Q: What does r2SCAN+rVV10 give for polar orthorhombic Hf0.5Zr0.5O2 (space group 29) with cation-site Co at 6.25% and compensating O vacancies on 3.12% of the O sublattice (zero pressure, one Hf15Zr15Co2O62 SQS)?
A: The effective coordination number around Co is 5.0, the mean interatomic distance from Co to its bonded neighbors is 2.072 Å, the effective coordination number around Hf is 6.6, the mean interatomic distance from Hf to its bonded neighbors is 2.123 Å, the effective coordination number around Zr is 6.6 and the mean interatomic distance from Zr to its bonded neighbors is 2.141 Å.